{"compound": "Ti2In2N", "space_group": "R-3m", "method": "r²SCAN", "volume per atom [Å^3/atom]": 16.3}
{"compound": "Ca2Cu2HfS5", "space_group": "C2/m", "method": "r2SCAN+rVV10", "volume per atom [Å^3/atom]": 18.9}
{"compound": "GeSiSe3", "space_group": "C2/m", "method": "r2SCAN+D4", "volume per atom [Å^3/atom]": 25.5}
{"compound": "CuGa3P2Se2", "space_group": "Fmm2", "method": "r2SCAN+rVV10", "volume per atom [Å^3/atom]": 20.8}
{"compound": "Li2ZnF4", "space_group": "Imma", "method": "r²SCAN", "volume per atom [Å^3/atom]": 10.3}
{"compound": "Mg3WO6", "space_group": "P21/c", "method": "r²SCAN", "volume per atom [Å^3/atom]": 10.2}
{"compound": "TcCo", "space_group": "P4/mmm", "method": "r²SCAN", "volume per atom [Å^3/atom]": 12.4}
{"compound": "TbScGe", "space_group": "I4/mmm", "method": "r²SCAN", "volume per atom [Å^3/atom]": 23.3}
{"compound": "Sr4CdTl3", "space_group": "I4/mmm", "method": "r2SCAN+rVV10", "volume per atom [Å^3/atom]": 32.7}
{"compound": "Sr3Ag4Ga4", "space_group": "Immm", "method": "LDA", "volume per atom [Å^3/atom]": 22.4}
{"compound": "Ca2Pt6As3", "space_group": "P-62m", "method": "r²SCAN", "volume per atom [Å^3/atom]": 18.5}
{"compound": "TiGeSi", "space_group": "C2/c", "method": "r²SCAN", "volume per atom [Å^3/atom]": 14.9}